Simulation summary

## the aqueous cleavage of the In-O bond of InF2(H2O)-OIn(OH)2(H2O) (a cluster model of In2O3) by H3PO4, 3 further explicit waters, etchant at 1 mol/L, a path on which the metal first binds the new group
LC-ωPBE-D3(BJ)/SMD//B3LYP-D4 results
remark: this method missed its lab check; the metal has fewer neighbors than in many solids, so may react far more easily than its film; the metal may hold too few waters; ωB97M-V's barriers on metals are below measured ones; forms with a further bridge, which can be much lower, were left out
Gibbs energy of activation at 25 °C taken as the largest increase from the reactants or any preceding minimum on or off the reaction path: 32.2 kJ mol⁻¹
common logarithm of the transition-state theory (TST) rate per bond per second in 1 molar etchant at 25 °C: 7.1

## Si-N bond cleavage in Si(NHSiH3)2(OH)-NHSiH3 (silicon nitride cluster model) by CH3COOH in water, associative alternative to the lowest reaction path identified, at 1 M etchant with 3 more explicit waters
LC-ωPBE-D3(BJ)/SMD//B3LYP-D4 results
remark: this method missed its lab check; ωB97M-V's Si-N barriers are far below those from measured etch rates
overall free-energy barrier ΔG‡ (25 °C, largest climb from the reactants or any earlier minimum): 60.4 kJ mol⁻¹

## the aqueous cleavage of the Si-O bond of SiF3-OSi(OH)3 (a cluster model of SiO2) by HO2⁻ (keeping its O-O bond), 3 further explicit waters, etchant at 1 mol/L, associative path
ωB97M-V/C-PCM//B3LYP-D4 results
remark: this method missed its lab check
overall free-energy barrier ΔG‡ (25 °C, largest climb from the reactants or any earlier minimum): 55.5 kJ mol⁻¹
common logarithm of the transition-state theory (TST) rate per bond per second in 1 molar etchant at 25 °C: 3.1

## Zr-N bond breaking by aqueous HCl etchant on surface-oxidized Zr nitride (surface cluster model Zr(OH)3-NHZr(OH)3), route starting with metal binding of the new group, in 1 M pre-associated etchant with 3 extra explicit solvent waters
r²SCAN-D4/SMD//B3LYP-D4 results
remark: this method missed its lab check; the metal has fewer neighbors than in many solids, so may react far more easily than its film; the metal may hold too few waters; ωB97M-V's barriers on metals are below measured ones; forms with a further bridge, which can be much lower, were left out
overall free-energy barrier ΔG‡ (25 °C, largest climb from the reactants or any earlier minimum): 42.6 kJ mol⁻¹
per-bond log10 TST rate (rate in s⁻¹) for 1 M preassociated etchant at T = 25 °C: 5.3

## the aqueous oxidation of the Ge-Si bond of Ge(OSiH3)3-SiH3 (a cluster model of SiGe under its native oxide) by HO2⁻, 3 further explicit waters, etchant at 1 mol/L, multistep oxidation
LC-ωPBE-D3(BJ)/SMD//B3LYP-D4 results
remark: this method missed its lab check; another path, with a much lower barrier, may be taken instead; ωB97M-V's barriers for Ge and SiGe are far above those from measured etch rates
Gibbs energy of activation at 25 °C taken as the largest increase from the reactants or any preceding minimum on or off the reaction path: 83.3 kJ mol⁻¹
common logarithm of the transition-state theory (TST) rate per bond per second in 1 molar etchant at 25 °C: -1.8

## the aqueous cleavage of the Si-O bond of Si(OSiH3)3-OSiH3 (a cluster model of SiO2) by HF with HCl, 3 further explicit waters, etchant at 1 mol/L, its parts already together, an alternative to the lowest path found, associative path
ωB97M-V/SMD//B3LYP-D4 results
remark: this method missed its lab check
overall free-energy barrier ΔG‡ (25 °C, largest climb from the reactants or any earlier minimum): 76.2 kJ mol⁻¹

## breaking of the Ga-P bond in a cluster model of GaP, Ga(OH)2(H2O)-PH2, on reaction with HF in the aqueous phase, 3 additional explicit water molecules, 1 M etchant, alternative to the lowest pathway found, incoming group binds to the metal first
r²SCAN-D4/SMD//B3LYP-D4 results
remark: this method missed its lab check; the metal has fewer neighbors than in many solids, so may react far more easily than its film; the metal may hold too few waters; ωB97M-V's barriers on metals are below measured ones
overall free-energy barrier ΔG‡ (25 °C, largest climb from the reactants or any earlier minimum): 59.3 kJ mol⁻¹

## HO2⁻-mediated Si–H bond oxidation of the Si model cluster SiH(SiH3)2–H in water, multistep oxidation in 1 M etchant with 2 extra explicit solvent waters
PBE0-D3(BJ)/SMD//B3LYP-D4 results
remark: this method missed its lab check
overall free-energy barrier ΔG‡ (25 °C, largest climb from the reactants or any earlier minimum): 72.7 kJ mol⁻¹
common logarithm of the transition-state theory (TST) rate per bond per second in 1 molar etchant at 25 °C: 0.1

## breaking of the Ga-N bond in a cluster model of GaN, GaCl2(H2O)-NH2, on reaction with HCl in the aqueous phase, route starting with metal binding of the new group, in 1 M pre-associated etchant with 3 extra explicit solvent waters
LC-ωPBE-D3(BJ)/SMD//B3LYP-D4 results
remark: this method missed its lab check; the metal has fewer neighbors than in many solids, so may react far more easily than its film; the metal may hold too few waters; ωB97M-V's barriers on metals are below measured ones
overall free-energy barrier ΔG‡ (25 °C, largest climb from the reactants or any earlier minimum): 47.2 kJ mol⁻¹
per-bond log10 TST rate (rate in s⁻¹) for 1 M preassociated etchant at T = 25 °C: 4.5

## aqueous cleavage of the Ge-O bond of GeH(GeH3)2-OH (a cluster model of germanium) by water, microsolvated by 3 additional waters, in pure water, associative channel
PBE0-D3(BJ)/SMD//B3LYP-D4 results
remark: this method missed its lab check
overall free-energy barrier ΔG‡ (25 °C, largest climb from the reactants or any earlier minimum): 98.2 kJ mol⁻¹
log10(k_Eyring/s⁻¹) per bond at 25 °C in pure water: -4.4

## the aqueous cleavage of the Si-N bond of Si(NH2)(OH)2-NH2 (a cluster model of silicon nitride) by HF2⁻ with NH4⁺, 3 further explicit waters, etchant at 1 mol/L, its parts already together, associative path
ωB97M-V/SMD//B3LYP-D4 results
remark: this method missed its lab check; ωB97M-V's Si-N barriers are far below those from measured etch rates
overall free-energy barrier ΔG‡ (25 °C, largest climb from the reactants or any earlier minimum): 24.6 kJ mol⁻¹
per-bond log10 TST rate (rate in s⁻¹) for 1 M preassociated etchant at T = 25 °C: 8.5

## HOAc-aided hydrolytic cleavage of Si-O in SiF3-OSiH3 in water, SiF3-OSiH3 being a cluster model of SiO2, associative alternative to the lowest reaction path identified, at 1 M etchant with 3 more explicit waters
LC-ωPBE-D3(BJ)/SMD//B3LYP-D4 results
remark: this method missed its lab check; rough, as a constrained structure stands in for a saddle
overall free-energy barrier ΔG‡ (25 °C, largest climb from the reactants or any earlier minimum): 31.9 kJ mol⁻¹

## aqueous-phase Si-N cleavage by HF + HCl in Si(NH2)(OH)2-NH2 (SiN cluster model), associative mechanism, not the lowest pathway located, 3 additional explicit waters, preformed etchant complex at 1 mol/L
r²SCAN-D4/SMD//B3LYP-D4 results
remark: this method missed its lab check; ωB97M-V's Si-N barriers are far below those from measured etch rates
overall free-energy barrier ΔG‡ (25 °C, largest climb from the reactants or any earlier minimum): 46.8 kJ mol⁻¹

## aqueous cleavage of the Si-Si bond of SiF-Si under the dimer of a nine-atom cage cut from Si(100) and capped with H (a cluster model of silicon) by water, associative mechanism in pure water, 3 extra explicit H2O, alternative to the lowest-energy path found
ωB97M-V/SMD//B3LYP-D4 results
remark: this method missed its lab check; rough, as a constrained structure stands in for a saddle
overall free-energy barrier ΔG‡ (25 °C, largest climb from the reactants or any earlier minimum): 102.7 kJ mol⁻¹

## Si–O bond cleavage in SiF3-OSiH3 (a cluster model of SiO2) by aqueous NH2OH attacking through its O atom, microsolvated by 3 extra waters, 1 mol/L etchant, associative route
LC-ωPBE-D3(BJ)/SMD//B3LYP-D4 results
remark: this method missed its lab check
overall free-energy barrier ΔG‡ (25 °C, largest climb from the reactants or any earlier minimum): 38.5 kJ mol⁻¹
common logarithm of the transition-state theory (TST) rate per bond per second in 1 molar etchant at 25 °C: 6.1

## water attack facilitated by NH3(aq) on the SiN_x model cluster Si(NH2)(OH)2-N(SiH3)2 with rupture of the Si–N bond, microsolvated by 3 extra waters, 1 mol/L etchant, associative route
LC-ωPBE-D3(BJ)/SMD//B3LYP-D4 results
remark: this method missed its lab check; ωB97M-V's Si-N barriers are far below those from measured etch rates
overall free-energy barrier ΔG‡ (25 °C, largest climb from the reactants or any earlier minimum): 61.2 kJ mol⁻¹
common logarithm of the transition-state theory (TST) rate per bond per second in 1 molar etchant at 25 °C: 2.1